Calculated properties

B3PAsSb in P3m1, trigonal was studied in GGA-PBE, where its electron effective mass equals 0.33 electron masses.